Simulation summary

Ca-Pt-Pd-Al compound CaPtPdAl$_{2}$ (No. 129), neutral vacancy on the Ca sublattice ($\mathrm{V_{Ca}}$), calculated in a cell of 40 atoms by r2SCAN meta-GGA -> density of electronic states g(E) within roughly 0.4 eV on either side of the Fermi level 0.442 states/eV per atom